Computed values

compound & space group & system & theory & remark & result \\
\hline
Fe1 I1 O6 Sr1 & P312, trigonal & neutral native I interstitial, 27 atoms/cell & revTPSS & not the ground state & net spin moment of the cell 10 μB; largest spin moment on one atom 3.798 μB \\
ordered HfSe₁.₅Te₀.₅ & Cm, monoclinic & neutral missing Hf atom (next to 6 Se), 36-atom supercell, elemental reference states & r²SCAN+D3(BJ) & - & formation energy 6.93 eV \\
Zr2GaN & P63/mmc & neutral Ga vacancy, 32-atom cell & DFT-HSE06 & - & density of states within about 0.4 eV of the Fermi level 0.338 states/eV per atom \\
La-Ru-Ir-Pt compound La₈RuIrPt₂ & P2/m, monoclinic & neutral Ru-on-Pt antisite, 24-atom supercell, elemental reference states & PET-OMat-S (machine-learned potential) & - & formation energy 1.58 eV \\
Au-In-Bi compound AuIn₆Bi₂ & P2/m, monoclinic & (110) face, 7.6 Å slab & MS1 & doubtful: it includes the strain energy of another functional's geometry & surface energy 0.35 J/m² \\
ordered Mg₀.₂Zn₀.₈Sc & P4/mmm, tetragonal & (110) face, 9.3 Å slab & BEEF-vdW & - & work function 3.82 eV \\
Y-Ru-Pt compound Y₄RuPt₃ & P4/mmm, tetragonal & - & PET-OMat-S (machine-learned potential) & - & shear modulus (Hill average) 41.49 GPa; Young's modulus (Hill average) 110.4 GPa; elastic constant C11 177.9 GPa; elastic constant C12 70.89 GPa; elastic constant C13 78.76 GPa; elastic constant C33 166.2 GPa \\
Sr-Ca-Au compound SrCa₄Au₂ & P2₁/m, monoclinic & (001) face, 8.1 Å slab & DFT-HSE06 & - & work function 2.55 eV \\
Sc₂Pt₅Ge (scandium platinum germanide) & Pbam, orthorhombic & - & r²SCAN+D3(BJ)-ATM & - & density of states within about 0.4 eV of the Fermi level 0.549 states/eV per atom \\
Al3 In1 P3 Sb1 & Cm, monoclinic & - & DFT-PBEsol & doubtful & mean electron effective mass 0.33 electron masses \\
Ba6Zn3InGe4 & C2 & - & DFT (LDA) & - & calculated band gap 0.00 eV \\
Mg-Zr-Pd-Cu compound MgZrPdCu & F-43m, cubic & (110) face, 9.1 Å slab & mBEEF & doubtful: it includes the strain energy of another functional's geometry & surface energy 1.40 J/m² \\
Zr2MoGe6 & C222 & (001) surface, 13.7 Å film & r²SCAN+SOC & - & work function 3.55 eV \\
Al1 Cr1 Ga1 In1 O6 & R3, rhombohedral & - & DFT (LDA) & - & bulk modulus 225 GPa \\
La-Cu-Ga compound La₂Cu₃Ga₆ & P-62m, hexagonal & (10-10) face, 19.7 Å slab & PET-OMat-S (machine-learned potential) & doubtful: the cells may differ in a second way, such as a distortion that only some of them made, so their differences needn't come from the stated change & surface energy 0.94 J/m² \\
Sr4Au4BiSb & P4/m & - & optB88-vdW & doubtful: it includes the strain energy of another functional's geometry & formation energy -0.85 eV per atom \\